Ru (space group P63/mmc), solute Mn on the (0001) surface, unreconstructed, with the B step (close-packed, with a triangular microfacet), on the vicinal (01-19) surface with terraces 10.5 Å wide on average, between A and B steps in turn, one Mn per 8.1 Å of step, with Mn attached to the step as an adatom by r2SCAN+rVV10 on rescaled PBEsol geometries (remark: relaxed with another moment than this method's; this functional magnetizes the slab) → local magnetic moment on Mn 4.0 μ_B
NbSi2 (niobium disilicide) (space group No. 180), manganese diffusion by exchange with a vacancy, substituting for Nb, as a complex with a vacant Nb site by RPBE on r2SCAN geometries → μ(Mn) at the transition state 1.78 μ_B
Re (rhenium) (space group No. 194), manganese on a lattice site (MnRe) by PBEsol on r2SCAN geometries → local magnetic moment on Mn 1.00 μ_B
Ta4N5 (space group No. 87), manganese in an interstitial position (Mn(i)) by RPBE on r2SCAN geometries → local magnetic moment on Mn 3.68 μ_B